formula	case	functional	remark	result
hydroxylated monoclinic ZrO2 (001) facet with 7.5 μ-OH groups per nm²	C atom (in C5H7O2; bonded to H and 2 C) of reacted acetylacetone (enol) (split into C5H7O2 (on Zr) and H (on O)), at a coverage of 0.93/nm²	r2SCAN+rVV10	other products may be lower	bond length d(C-H) 1.08 Å; shortest C-C bond distance 1.39 Å; longest C-C bond distance 1.41 Å; height relative to the topmost heavy atom of the surface before adsorption 3.2 Å
pristine NiSi(010) in the Pnma setting with b as the smallest lattice parameter	C atom (in C2H6Pt; bonded to 3 H and Pt) of reacted Pt(MeCp)Me3 (split into C2H6Pt (on Ni and Si), C6H7 (on Ni and Si) and CH3 (on Si)), at a coverage of 0.89/nm²	r2SCAN+rVV10	the thin slab distorts; the surface is metastable, as it has a lower form; other products may be lower	bond length d(C-H) 1.09 Å; bond length d(C-Pt) 2.10 Å; height relative to the topmost heavy atom of the surface before adsorption 3.1 Å
amorphous InGaZnO4 with 6.9 OH groups/nm²	C atom (in C12H33N4Zr; bonded to 3 H and C; one of 4 alike) of reacted Zr(NEtMe)4 (turned into C12H33N4Zr (with H from the slab, on Ga and O)), at a coverage of 0.43/nm²	r2SCAN+rVV10	one small patch, and a learned potential made the glass; the surface is metastable, as it has a lower form; other products may be lower	bond length d(C-H) 1.09 Å; bond length d(C-C) 1.53 Å; height relative to the topmost heavy atom of the surface before adsorption 4.6 Å
α-cristobalite SiO2(101) surface with 4.9 single silanol groups per nm²	C atom (in C5H7CuO2; bonded to 3 H and C; one of 2 alike) of the adsorbed product of the step O-H* + Cu(acac)2 → O-Cu(acac)* + Hacac, at a coverage of 0.61/nm²	r2SCAN+rVV10	the product may have lower forms	bond length d(C-H) 1.09 Å; bond length d(C-C) 1.50 Å; height relative to the topmost heavy atom of the surface before adsorption 1.6 Å
bare β-Si3N4(0001)	C atom (bonded to H, O and 2 C) of intact adsorbed AlMe2(OiPr), coverage 0.67 per nm²	r2SCAN+rVV10	the surface is metastable, as it has a lower form; at best metastable, as a reacted form is lower	bond length d(C-H) 1.09 Å; bond length d(C-O) 1.49 Å; bond length d(C-C) 1.51 Å; height relative to the topmost heavy atom of the surface before adsorption 2.2 Å
amorphous Si2N2O terminated with 1.7 NH2, 3.4 OH and 3.4 NH per nm²	C atom (bonded to 3 H and C; one of 2 alike) of intact adsorbed acetone, at a coverage of 0.85/nm²	r2SCAN+rVV10	one small patch, and a learned potential made the glass; the surface is metastable, as it has a lower form	bond length d(C-H) 1.09 Å; bond length d(C-C) 1.51 Å; height relative to the topmost heavy atom of the surface before adsorption 0.7 Å
hydroxylated wurtzite ZnO(0001), with 5.6 bridging OH per nm²	C atom (in C4H10AlO; bonded to H, O and 2 C) of the adsorbed product of the step O-H* + AlMe2(OiPr) → O-AlMe(OiPr)* + CH4, coverage 0.92 per nm²	r2SCAN+rVV10	the slab has an unscreened polarization field; the product may have lower forms	bond length d(C-H) 1.10 Å; bond length d(C-O) 1.44 Å; bond length d(C-C) 1.52 Å; height relative to the topmost heavy atom of the surface before adsorption 1.7 Å
bare, distorted (100) surface of cubic TaN	C atom (bonded to H and 2 C, and to Ta of the surface; C-C 1.38 to 1.46 Å, C-surface Ta 2.74 Å; one of 2 alike) of intact adsorbed CoCp2, at a coverage of 0.65/nm²	r2SCAN+rVV10	the thin slab distorts; the surface is metastable, as it has a lower form; partly dissociated, with a bond stretched by over 18%	bond length d(C-H) 1.08 Å; height relative to the topmost heavy atom of the surface before adsorption 1.9 Å